BiSbTe₅ (Cm, No. 8), -2% uniaxial deformation along [010] by r2SCAN+D3(BJ) -> total energy per atom referenced to zero strain 2.343 meV/atom, uniaxial stress (+ tensile, − compressive) -1.014 GPa
BaSrPb₄Te₆ (C2/m, No. 12), -2.4% uniaxial deformation along [010] by PET-OMAD-S (machine-learned potential) -> total energy per atom referenced to zero strain 2.178 meV/atom, uniaxial stress (+ tensile, − compressive) -0.777 GPa
T′-lanthanum cuprate (I4/mmm, No. 139), +2% isotropic strain within the (001) plane by PET-OMAD-S (machine-learned potential) -> total energy per atom referenced to zero strain 10.47 meV/atom, average in-plane stress (tensile positive) 5.696 GPa
SiGe (Amm2, No. 38), under +1.5% shear between [100] and [001] by Tersoff (force field) -> total energy per atom referenced to zero strain 1.032 meV/atom, shearing stress 1.029 GPa
Mg2Zn3Se4Te (R3m), -2.4% uniaxial strain along [1-100] by DFT-PBEsol -> total energy per atom referenced to zero strain 2.674 meV/atom, uniaxial stress (+ tensile, − compressive) -1.415 GPa
body-centered cubic tantalum metal, under +6.75% shear between [110] and [001] by PET-MAD-S 1.6 (machine-learned potential) -> total energy per atom referenced to zero strain 12.36 meV/atom, shearing stress 3.455 GPa
antiperovskite Mg₃NSb, +0.8% isotropic strain within the (001) plane by DFT-PBEsol -> total energy per atom referenced to zero strain 1.057 meV/atom, average in-plane stress (tensile positive) 1.304 GPa
LiLa₂CuO₂S₂ (P4̄m2, No. 115), +0.8% isotropic strain within the (100) plane by PBEsol+D3 -> total energy per atom referenced to zero strain 1.084 meV/atom, average in-plane stress (tensile positive) 1.293 GPa
InGaN₂ (R3̄m, No. 166), +1.6% isotropic strain within the (101̄0) plane by PET-OMAD-S (machine-learned potential) -> total energy per atom referenced to zero strain 5.705 meV/atom, average in-plane stress (tensile positive) 5.163 GPa
Al₂SSe₂ (Cc, No. 9), +1% isotropic strain within the (010) plane by DFT (LDA) -> total energy per atom referenced to zero strain 0.967 meV/atom, average in-plane stress (tensile positive) 0.729 GPa
Zn₂SnSiAs₄ (I4̄2m, No. 121), +0.8% isotropic strain within the (001) plane by DFT-PBEsol -> total energy per atom referenced to zero strain 0.896 meV/atom, average in-plane stress (tensile positive) 0.767 GPa
Sn₃Ge₅ (Cm, No. 8), +3% isotropic strain within the (001) plane by DFT-HSE06 -> total energy per atom referenced to zero strain 17.01 meV/atom, average in-plane stress (tensile positive) 3.200 GPa
In2MnZnF6 (Fm-3m), +2% biaxial strain in the (110) plane by MACE-MPA-0 (machine-learned potential) -> total energy per atom referenced to zero strain 3.915 meV/atom, average in-plane stress (tensile positive) 1.952 GPa
CaScCu₂Pb₂ (P3̄m1, No. 164), +1.5% isotropic strain within the (0001) plane by SevenNet-0 (machine-learned potential) -> total energy per atom referenced to zero strain 3.733 meV/atom, average in-plane stress (tensile positive) 1.721 GPa
Ca₂SnSe₂S (Imm2, No. 44), (001) biaxial strain, ε∥ = +2.25%, ε⊥ = 0 by MACE-MPA-0 (machine-learned potential) -> total energy per atom referenced to zero strain 9.148 meV/atom, average in-plane stress (tensile positive) 2.348 GPa
Ga₄Te₃Se (Pm, No. 6), under +4.5% shear between [100] and [010] by PBEsol+D3(BJ) -> total energy per atom referenced to zero strain 5.182 meV/atom, shearing stress 1.375 GPa
Zn2GeSiN4 (I-42m), -3% uniaxial strain along [001] by DFT-PBEsol -> total energy per atom referenced to zero strain 6.033 meV/atom, uniaxial stress (+ tensile, − compressive) -5.561 GPa
alpha-Ti (P63/mmc), -0.5% uniaxial strain along [11-20] by MEAM (force field) -> total energy per atom referenced to zero strain 0.171 meV/atom, uniaxial stress (+ tensile, − compressive) -0.625 GPa
MgSe₂ (R3̄m, No. 166), +3.6% isotropic strain within the (0001) plane by DFT-r2SCAN -> total energy per atom referenced to zero strain 17.90 meV/atom, average in-plane stress (tensile positive) 3.020 GPa
Hg₄Se₃S (Amm2, No. 38), -1.5% uniaxial deformation along [010] by Stillinger-Weber (force field) -> total energy per atom referenced to zero strain 1.029 meV/atom, uniaxial stress (+ tensile, − compressive) -0.753 GPa
wurtzite indium(III) arsenide, (0001) biaxial strain, ε∥ = -4.5%, ε⊥ = 0 by PET-OMAD-S (machine-learned potential) -> total energy per atom referenced to zero strain 51.23 meV/atom, average in-plane stress (tensile positive) -7.164 GPa
NaLiBe2Sb2 (P-3m1), +3.6% uniaxial strain along [11-20], other dimensions held by DFT-PBEsol -> total energy per atom referenced to zero strain 8.775 meV/atom, uniaxial stress (+ tensile, − compressive) 3.830 GPa
Sc2Se3 (Pnma), +4.5% biaxial strain in the (001) plane by AM05 -> total energy per atom referenced to zero strain 32.33 meV/atom, average in-plane stress (tensile positive) 5.213 GPa
β′-molybdic oxide (P2₁/c, No. 14), -2% isotropic strain within the (001) plane by DFT-PBEsol -> total energy per atom referenced to zero strain 3.407 meV/atom, average in-plane stress (tensile positive) -2.185 GPa
rutile lead(IV) oxide, +0.5% isotropic strain within the (110) plane by r2SCAN+SOC -> total energy per atom referenced to zero strain 0.839 meV/atom, average in-plane stress (tensile positive) 1.887 GPa
SrZn₂F₆ (P3̄1m, No. 162), -1% uniaxial deformation along [11̄00] by DFT-PBEsol -> total energy per atom referenced to zero strain 0.259 meV/atom, uniaxial stress (+ tensile, − compressive) -0.586 GPa
Sn₃ZnO₄ (Amm2, No. 38), -3% isotropic strain within the (001) plane by MACE-MPA-0+D3(BJ) (machine-learned potential) -> total energy per atom referenced to zero strain 13.27 meV/atom, average in-plane stress (tensile positive) -3.987 GPa
Hg₂Zn₃S₂Te₃ (R3m, No. 160), (101̄0) biaxial strain, ε∥ = +1%, ε⊥ = 0 by Stillinger-Weber (force field) -> total energy per atom referenced to zero strain 2.378 meV/atom, average in-plane stress (tensile positive) 1.395 GPa
K₂ScSbTe₃S (Pm, No. 6), uniaxial [001] strain of +2.4%, laterally clamped by DFT-PBEsol -> total energy per atom referenced to zero strain 2.740 meV/atom, uniaxial stress (+ tensile, − compressive) 1.153 GPa
niobium diphosphide (NbP₂) (C2/m, No. 12), +0.5% isotropic strain within the (001) plane by r2SCAN+D3(BJ) -> total energy per atom referenced to zero strain 0.814 meV/atom, average in-plane stress (tensile positive) 1.622 GPa
1T-palladium ditelluride, -1% uniaxial deformation along [112̄0] by SevenNet-l3i5 (machine-learned potential) -> total energy per atom referenced to zero strain 0.337 meV/atom, uniaxial stress (+ tensile, − compressive) -0.422 GPa
stibnite (antimony(III) sulfide), +2% uniaxial deformation along [001] by PET-MAD-S 1.6+D3(BJ) (machine-learned potential) -> total energy per atom referenced to zero strain 0.803 meV/atom, uniaxial stress (+ tensile, − compressive) 0.532 GPa